Computed values

Formula & Symmetry & System & Functional & Adsorption energy of CO in the random phase approximation [eV] \\
\hline
C49 TiSi2 & Cmcm & (131) surface, sites: 2 & RPA, on RPBE's structures & -1.01 \\